Simulation summary

Calculations on AgAuGa2S4 (I-4, No. 82) with r²SCAN yield an E_f of -0.54 eV atom⁻¹.
Calculations on Zr3Ru4P4 (Immm, No. 71) with r²SCAN yield an E_f of -1.08 eV atom⁻¹.
With r²SCAN, we obtain for AcScMoO6 (P312) an E_f of -3.12 eV atom⁻¹.
Calculations on Ca3PtZn (P2_1/c, No. 14) with r²SCAN yield an E_f of -0.54 eV atom⁻¹.
With r²SCAN, we obtain for BiMgTaO5 (Pbca, No. 61) an E_f of -2.53 eV atom⁻¹.
With r2SCAN+rVV10, we obtain for Pb2Cu3O2(NO3)2(SeO3)2 (Cmc2_1, No. 36) an E_f of -0.83 eV atom⁻¹.
Calculations on In7Ga2Bi2 (C2/m, No. 12) with r²SCAN yield an E_f of 0.08 eV atom⁻¹.
Calculations on KAuAt4O12 (C2) with r²SCAN yield an E_f of -0.51 eV atom⁻¹.